First-principles data

1. the reaction Al(CH3)3Cl* → Al(CH3)3* + Cl* on Rh(211): harmonic transition-state theory on RPBE//rev-vdW-DF2 (remark: a pose with a barely broken bond is lower; the saddle is mainly another motion than the bond's breaking; further bonds break past the saddle) log10 k_fwd (s⁻¹) at 200 °C 12.4, log10 k_fwd (s⁻¹) at 300 °C 12.5, log10 k_fwd (s⁻¹) at 400 °C 12.5
2. a-Si:H (10% H, H12Si108 cell), reaction Si-H + H2 → Si-H + H2 of one molecule with one Si-H bond, lowest among the bonds of this kind examined: r2SCAN+rVV10 (remark: barely checked against measurements; a learned potential made the glass; some cells of the glass have a lower form; probably about 0.2 eV too low, to judge by coupled cluster on molecules; a higher saddle may lie on the way) saddle-point energy (isolated molecule + pristine glass taken as zero) 1.89 eV
3. InGaZnO4 in the amorphous phase, O atom (of a hydroxyl; neighbours Zn at 2.00 Å (which has 5 O), Zn at 2.07 Å (4 O), In at 2.16 Å (6 O); H at 0.994 Å; 0.99 Å from the defect) at interstitial H (charge +1; as a hydroxyl; nearest metals Zn at 2.3 Å, Zn at 2.4 Å, Zn at 2.5 Å, In at 2.5 Å and In at 2.7 Å), 1 eV line broadening, absolute energy scale set by the measured peak of ZnO: LAK with a full core hole on r2SCAN geometries (remark: not checked against measurements; a learned potential made the glass) σ_peak (O K-edge absorption, 1st of 2 peaks) 1.11 Mb, absolute height of the 2nd of 2 peaks in the oxygen K-edge absorption spectrum 1.28 Mb
4. the reaction SiH3N(CH3)2* → SiH2N(CH3)2* + H* on Ni/Si-terminated NiSi(111) precovered with 1.7 CH2CHCH2 per nm², 1.16 nm² cell: optB88-vdW//rev-vdW-DF2 (remark: the same calculation in rev-vdW-DF2 missed its lab check on clean surfaces' barriers; it binds differently on the clean surface; the clean surface's value is doubtful) difference in gas-referenced transition-state energy between the covered and clean surfaces (covered − clean) 0.31 eV